First-principles data

r2SCAN+rVV10 gives La6RhCo2(11-20) (space group P-31m) (7.0 Å thick film) a computed band gap of 0.0 eV.
r2SCAN-L predicts that hexagonal ZrO (remark: doubtful: the average over energy may be far from the value at the Fermi level itself, and can even change the other way) has a density of states within about 0.4 eV of the Fermi level of 0.065 states/eV per atom.
DFT-PBEsol gives an Ir_Ge center in A15 Nb3Ge (with 6.25% iridium) a density of states within about 0.4 eV of the Fermi level of 0.996 states/eV per atom.
rVV10 gives ZrSnTe4 (space group P2/m) (remark: doubtful) a density of states within about 0.2 eV of the Fermi level of 0.563 states/eV per atom.
DFT-r2SCAN predicts that a V_Al× center (next to 2 As and 2 P) in ordered In0.6Al0.4P0.6As0.4 (space group Imm2) (30 atoms/cell) has a mean outward shift of the defect site's first shell of neighbours of -0.081 Å and a largest shift of a host atom of 0.215 Å.
PBEsol+SOC predicts that Cs2RhF4Cl2 (space group I4/mmm) has a largest spin moment on one atom of 0.506 μB and a largest orbital moment on one atom, in size of 0.121 μB.
DFT-HSE06 gives BaTa2O6 (space group C2/m) a formation energy of -3.1 eV per atom.
LAK gives TaSiC2 (space group P-4m2) a density of states within about 0.4 eV of the Fermi level of 0.235 states/eV per atom.
DFT-r2SCAN gives Ag2GaBO4 (space group I-4) a computed band gap of 0.9 eV.
DFT-PBEsol predicts that a (100)-oriented film of SrMgAg5 (about 7 Å thick, with lithium in place of the outermost silver) has a mean distance to the nearest neighbour of 2.764 Å, a height between the outermost atoms of 6.663 Å and a distance from a replaced site to the nearest atom of the rest of the film of 2.672 Å.
PBEsol+D3(BJ) gives the (110) surface of Ga2SiS (space group I-42d) (11.7 Å film) an electron affinity of 4.2 eV.
DFT-PBEsol gives an In_Si center in Cu2SiS3 (space group Cmc2_1) (1 out of 6) a substitution energy of 0.7 eV.